DFT results

## potassium lithium sulfide (K3Li5S4) (P-43m)
DFT (r2SCAN) results
remark: doubtful: it includes the strain energy of another functional's geometry
E_mix (ref. Li2S and K2S, both Fm-3m): 235.9 meV/atom